DFT results

At the r2SCAN level, an O atom (bonded to 3 In and 1 Zn; 2.89 Å from the defect) at an O vacancy holding two H (charge +2; as one H on metal and a hydroxyl; the missing O was bonded to 2 In and 1 Ga; nearest metals Ga at 1.7 Å, In at 2.3 Å, In at 2.9 Å, In at 3.3 Å and Zn at 3.4 Å) in amorphous In-Ga-Zn oxide (In:Ga:Zn = 3:1:1) (remark: not checked against measurements; a learned potential made the glass; includes a lasting rearrangement of the glass; without the cell's charged background, about 0.2 eV higher per unit of positive charge; with the core hole its sign may differ) shows an initial-state O 1s core-level shift (CLS) from the mean O binding energy in the defect-free film of 0.50 eV and an initial-state O 1s core-level binding energy shift relative to the same atom in the defect-free structure of 0.55 eV.
According to DD-PBE0 on HSE06 geometries, antisite nitrogen on the boron sublattice paired with a carbon atom occupying a boron lattice site in hexagonal boron nitride (at the measured lattice, charge 0, spin 1/2, about C1 symmetry, nucleus: C with 3 N at 1.28 to 1.42 Å, part of the defect, 2.89 Å from the atom with the most spin) has a ¹³C isotropic hyperfine parameter a_iso of 4.44 MHz, a b(¹³C) (where A∥ = a + 2b) of 3.57 MHz and a net spin within the atom's Voronoi cell of 0.032 electrons.
According to r2SCAN, a tantalum interstitial in cubic trinickel silicide in Pm-3m, no. 221 (remark: not checked against measurements; a lower, disordered structure isn't counted; it pushes an atom of Ni off its site) has a solution energy of Ta relative to bulk Ta of 4.11 eV.
According to HISS + transition-state theory with a kT/h prefactor, a near-interface O vacancy in a-SiO2/β-Ga2O3(-201) (1.7 Å into the β-Ga2O3 from interface 1, total charge 0, reaction: the O vacancy + H2 → 2 H on its cations) (remark: one path at one site in one model; not checked against measurements) has a log10(k_forward [s⁻¹]), ZPE included, at 125 °C of 1.3, a log10(k_forward [s⁻¹]), ZPE included, at 400 °C of 6.3, a log10 of the reverse-reaction rate per second with zero-point vibrational energy correction, 125 °C of -16.2 and a log10 of the reverse-reaction rate per second with zero-point vibrational energy correction, 400 °C of -4.1.
At the rev-vdW-DF2//r²SCAN+rVV10 level, the reaction O-H* + CrO2Cl2 → O-CrO2Cl* + HCl (first ligand exchange) on low-cristobalite SiO2(101) with 4.9 single silanol groups per square nanometre (1.63 nm² cell) (remark: r2SCAN+rVV10 missed its lab check on barriers) shows an activation energy with respect to the adsorbed reactant of 0.70 eV, a transition-state energy relative to the separated reactants of 0.34 eV, a barrier for the back reaction of the adsorbed products of 0.49 eV and an overall activation energy, largest rise from any state to a later one, with desorption included of 0.70 eV.
According to r2SCAN, a Zn atom (bonded to 4 O; 2.70 Å from the defect) at interstitial H (charge -1; as H on metal; nearest metals Ga at 1.6 Å, In at 2.3 Å, Zn at 2.7 Å, In at 2.8 Å and In at 3.3 Å) in amorphous In-Ga-Zn oxide (In:Ga:Zn = 3:2:1) (remark: such values missed their lab check; a learned potential made the glass; usually not the lowest form at this charge) has a C_Q(⁶⁷Zn) of 25.9 MHz and an EFG asymmetry parameter η of 0.49.
At the RPBE at r²SCAN's lattice level, a hydrogen interstitial paired with a titanium atom occupying a hafnium lattice site in orthorhombic hafnium(IV) oxide in Pca2_1, no. 29 (charge -3, C1 symmetry) shows a mean separation of the defect's hydrogen atom from 2 neighbouring hafnium atoms of 1.957 Å.
According to harmonic transition-state theory on r²SCAN+rVV10//rev-vdW-DF2, the reaction CH3CH2I* → CH2CH2I* + H* on Ru(0001) precovered with 9.8 O per nm² (1.02 nm² cell) (remark: the same calculation in rev-vdW-DF2 missed its lab check on clean surfaces' barriers; the barrier may be too high, as the path starts above the reactants' lowest state; any barrier to entering the layer is left out) has a log10(reaction probability per collision from the gas) at 300 °C, site blocking by the layer ignored of -1.6.